{"compound": "fluorine abstraction from adsorbed Al(N(CH₃)₂)3F by the aluminum/rhodium-terminated (110) face of RhAl to leave Al(N(CH₃)₂)3 and F on the surface", "method": "harmonic transition-state theory on RPBE//rev-vdW-DF2", "log10 k_fwd (s⁻¹) at 200 °C": 8.2, "log10 k_fwd (s⁻¹) at 300 °C": 9.2, "log10 k_fwd (s⁻¹) at 400 °C": 9.9, "log10 of the reverse reaction rate per site in s⁻¹ at unit coverages and 300 °C": 5.0}
{"compound": "bare Cu(111) slab", "system": "reaction Ru(tmm)(CO)3 → Ru(tmm)(CO)2* + CO* (Ru(tmm)(CO)3 = tricarbonyl(trimethylenemethane)ruthenium) at a full inhibitor layer of hexafluoroacetylacetone (enol) (bound by Hhfac → C5HO2F6* + ½ H2; 2.7 per nm²), 1.48 nm² of surface per supercell", "method": "rev-vdW-DF2//r2SCAN+rVV10", "remark": "not checked against measurements; a higher saddle may lie on the way; from a constrained structure, not a true saddle; the inhibitors move aside, over an unknown barrier", "transition-state energy relative to the separated reactants [eV]": 2.12, "reaction barrier from the adsorbed state [eV]": 2.43, "ΔE_TS, inhibited minus uninhibited surface, each at its best site [eV]": 2.18}
{"compound": "amorphous SiO₂ with 4.1×10¹⁴ OH/cm²", "system": "reaction O-H* + Ru(dmpd)2 → O-Ru(dmpd)* + Hdmpd (Ru(dmpd)2 = bis(2,4-dimethylpentadienyl)ruthenium) at a full inhibitor layer of bis(dimethylamino)dimethylsilane (bound by SiMe2(NMe2)2 + H* → SiC4H12N* + C2H7N; 2.1 per nm²), A = 1.45 nm², P = 10 Pa", "method": "transition-state theory on rev-vdW-DF2//r2SCAN+rVV10", "remark": "not checked against measurements; from a constrained structure, not a true saddle; one patch of a glass that a learned potential made; the separated products may be too high; the slab has a lower form; with estimated vibrations", "log10 of net reaction events per site per second at 150 °C, disregarding competing reactions": -15.7, "log10 of net reaction events per site per second at 250 °C, disregarding competing reactions": -13.0, "log10 of net reaction events per site per second at 350 °C, disregarding competing reactions": -11.2}
{"compound": "zinc-blende GeSi", "system": "Ca_Si, ordered approximant, 1e20 defects/cc, charge state 0, Ca in its relaxed off-site position", "method": "HSE06 (partly with r2SCAN force constants) + T-matrix and Boltzmann transport", "remark": "the same calculation in r2SCAN missed its lab check; rough, as its electronic state depends on the k-points; the real, disordered material conducts heat much less well; rough, as it relaxed to another structure than r2SCAN's; that move may be an artifact of one k-point; rough, as its distortion may be an artifact of one k-point", "phonon heat conductivity at a temperature of 200 K [W/(m K)]": 32.3, "phonon heat conductivity at a temperature of 400 K [W/(m K)]": 21.1, "phonon heat conductivity at a temperature of 600 K [W/(m K)]": 17.0}
{"compound": "CHCHCHCHCHCC* + O* -> CCHCHCHCHCC* + OH* on Mo (110)", "method": "RPBE//rev-vdW-DF2", "remark": "not checked against measurements", "ΔE_r (each adsorbed species calculated separately) [eV]": 0.77}
{"compound": "Sc–Sb pair (neutral atoms, isolated)", "system": "lowest electronic state found, interaction energy divided by the bare nuclear Coulomb repulsion", "method": "scalar-relativistic r2SCAN", "remark": "not checked against measurements", "screening function Φ(R = 0.6 Å)": 0.0404, "screening function Φ(R = 0.7 Å)": 0.0276, "screening function Φ(R = 0.8 Å)": 0.0197, "screening function Φ(R = 0.9 Å)": 0.0146, "screening function Φ(R = 1 Å)": 0.0109, "screening function Φ(R = 1.1 Å)": 0.00815}
{"compound": "polar Pca2₁ HfO₂ with cation-site fractions of 3.12% Al and 3.12% V", "system": "zero pressure, one Hf₃₀AlVO₆₄ SQS", "method": "DFT (LDA)", "mean strain-clamped static permittivity, electronic plus ionic": 24.4, "ε_aa(0) at fixed strain, a being the long axis": 22.6, "ε_22^S (static)": 25.8, "ε_33^S (static, polar axis c)": 24.7}
{"compound": "zinc-blende ZnS", "space_group": "F-43m", "system": "interstitial fluorine diffusion, path: the lowest for long-range travel, charge -1", "method": "hybrid DFT (HSE06)", "remark": "not checked against measurements", "E_mig [eV]": 1.32, "migration volume (positive if pressure raises the barrier) [Å3]": -2.1, "biaxial strain sensitivity of the activation energy for migration, (001) plane, tension positive, signed minimum over orientations [meV/%]": -22, "highest slope of migration energy vs. tensile biaxial strain in the (001) plane among hop orientations [meV/%]": 23, "minimum strain derivative of the migration barrier over orientations, uniaxial stress along [110] (tensile strain positive) [meV/%]": -51, "max. dE_m/dε over orientations (uniaxial stress ∥ [110], tensile ε > 0) [meV/%]": 29}
{"compound": "bare W(110)", "system": "ordered monolayer of the alkyne C14H26 (R-C≡CH → RCC* + ½ H2, R = dodecyl), 4.72 molecules per nm², 1 per cell", "method": "rev-vdW-DF2", "remark": "this kind of calculation missed its lab check; such changes were mostly too negative", "work-function modification Δϕ due to the coating [eV]": -1.13}
{"compound": "clean C54-TiSi₂(001) surface", "system": "reaction HfCp2Me2 → C12H15Hf* + H* (by C-H scission; HfCp2Me2 = bis(cyclopentadienyl)dimethylhafnium), A = 1.57 nm², P = 10 Pa", "method": "transition-state theory on rev-vdW-DF2//r2SCAN+rVV10", "remark": "this method missed its lab check on sticking probabilities; a lower, reacted state exists; the slab has a lower form", "Arrhenius activation energy for reaction from the adsorbed state (250 °C) [eV]": 0.37, "base-10 logarithm of the unimolecular rate constant from the adsorbed state in s⁻¹ at 250 °C": 8.4, "log10 of the reaction probability at 250 °C": 0.0}
{"compound": "(0001) face of ruthenium with 25% of its hcp hollows filled by oxygen in a 2×2 superstructure", "system": "C atom (in C2H6N; bonded to 3 H and N; C-N 1.47 Å) of the adsorbed product of the step Ti(NMe2)4 → Ti(NMe2)3* + NMe2*, θ = 0.99 nm⁻²", "method": "r2SCAN ΔSCF on r2SCAN+rVV10 geometries", "remark": "not checked against measurements; the product may have lower forms", "C 1s core-level shift (CLS) from C bonded to 3 H and one N in an isolated TDMAT molecule, referred to the vacuum level by adding the adsorbate-free slab's work function [eV]": -0.38, "initial-state part of the C 1s shift (relative to C bonded to 3 H and N in gaseous Ti(NMe2)4, after adding the adsorbate-free surface's work function) [eV]": 1.95, "final-state (screening) part of the C 1s shift (relative to C bonded to 3 H and N in gaseous Ti(NMe2)4, after adding the adsorbate-free surface's work function) [eV]": -2.33}
{"compound": "thermal ALD of CoAl on Al/Co-terminated CoAl(110) using sequential pulses of Co(iPr-dad)2, AlCl₃ and H₂", "system": "doses: 10 Pa for 2 s then 100 Pa for 10 s then 100 Pa for 10 s, with 5 s purges, iPr-dad: 1,4-diisopropyl-1,4-diazabutadiene", "method": "a mean-field microkinetic model on rev-vdW-DF2 (worse than guessing on published processes)", "remark": "this model missed its lab check; the model has no sink for the precursor's carbon, so any that stays limits growth; self-limited growth, off the film's composition, with solid AlN favoured; not yet steady", "net GPC (Al, 300 °C) [atoms/nm²]": 0.00, "net GPC (Co, 300 °C) [atoms/nm²]": 0.20}